Calculated properties

Task: estimate the r²SCAN+rVV10 result for Sr5TeSe4 (space group I4/m) (at 600 K).
Answer: lattice thermal conductivity within one 100 nm grain (a) 2.6 W/(m K), lattice thermal conductivity within one 100 nm grain (b) 2.6 W/(m K) and lattice thermal conductivity within one 100 nm grain (c) 2.9 W/(m K)

Task: estimate the r2SCAN meta-GGA result for ZnSc2Se4 (space group Fd-3m).
Answer: formation energy -1.64 eV per atom

Q: What does HSE06 + spin-orbit coupling give for conduction-band electrons in MgInGaF6 (space group P312)?
A: The Seebeck coefficient at 300 K (doping 1e+18 per cm³) is -571 μV/K, the Seebeck coefficient at 300 K (doping 1e+19 per cm³) is -375 μV/K, the Seebeck coefficient at 300 K (doping 1e+20 per cm³) is -192 μV/K and the Seebeck coefficient at 300 K (doping 1e+21 per cm³) is -60 μV/K.

Q: What does r²SCAN+rVV10 give for Mo3Te2S4 (space group P3m1) (remark: has imaginary modes)?
A: The most imaginary phonon frequency is -11 cm-1.

Q: What does r²SCAN + spin-orbit coupling give for p-type carriers in Mg2HfO4 (space group C2/m)?
A: The Seebeck coefficient at 600 K (doping 1e+18 per cm³) is 686 μV/K, the Seebeck coefficient at 600 K (doping 1e+19 per cm³) is 489 μV/K, the Seebeck coefficient at 600 K (doping 1e+20 per cm³) is 298 μV/K and the Seebeck coefficient at 600 K (doping 1e+21 per cm³) is 155 μV/K.

Q: What does HSE06 + spin-orbit coupling give for electrons in Mg4P6ON12 (space group I-43m)?
A: The highest power factor over relaxation time (300 K) is 3.1 ×10¹⁰ W/(m K² s), the highest power factor over relaxation time (600 K) is 7.7 ×10¹⁰ W/(m K² s) and the highest power factor over relaxation time (900 K) is 12 ×10¹⁰ W/(m K² s).

Q: What does r²SCAN+U give for BaMo3(BO3)4 (space group C2)?
A: The highest phonon frequency is 1448 cm-1, the highest longitudinal phonon frequency at gamma is 1448 cm-1, the mean phonon frequency is 515 cm-1, the Debye temperature of the mean phonon frequency is 989 K, the widest phonon gap is 174 cm-1 and the zero point energy is 95.9 meV/atom.

Task: estimate the r2SCAN meta-GGA result for K2S3O6 (space group Pnma).
Answer: mean on site force constant (K) 33 N/m, mean on site force constant (S) 809 N/m and mean on site force constant (O) 365 N/m